DFT results

DFT-PBEsol predicts that N diffusion along the Σ11 (332)[1-10] symmetric tilt grain boundary in bcc Ta (remark: the same calculation in r2SCAN missed its lab check) has an interstitial N migration energy along [1-10] of 2.24 eV and an interstitial N migration energy along [11-3] of 2.00 eV.